Simulation summary

According to DFT-r2SCAN, CeOsPN (P4/nmm) has a resistivity at 300 K of a square wire 8 nm wide in r2SCAN of 34.4 μΩ cm.

According to DFT-r2SCAN, CsCl-type LuHg has a resistivity at 300 K of a square wire 8 nm wide in r2SCAN of 28.4 μΩ cm.

According to DFT-r2SCAN, AcB₆ (Pm-3m, #221) has a resistivity at 300 K of a square wire 8 nm wide in r2SCAN of 27.9 μΩ cm.

At the DFT-r2SCAN level, CsCl-type thorium monotelluride shows a resistivity at 300 K of a square wire 8 nm wide in r2SCAN of 16.0 μΩ cm.